Calculated properties

DFT-HSE06 run on Zr2TiS6, neutral S vacancy (next to 1 Ti and 2 Zr) in a sheet, 27-atom cell finished: ionization potential = 5.51 eV
DFT-PBEsol run on tetragonal Sn3Ge2 (I-4m2) finished: N(E) within ~0.4 eV of EF = 0.098 states/eV per atom
MS0 run on CoPSe (Pca21), As substituting for P, 1 in 8 (remark: doubtful: it includes the strain energy of another functional's geometry) finished: energy of substitution = 0.21 eV
r2SCAN+SOC run on tetragonal BaMg2Si2 (I4/mmm), (1 0 0) slab, film 13.8 angstroms in thickness finished: N(E) within ~0.2 eV of EF = 0.217 states/eV per atom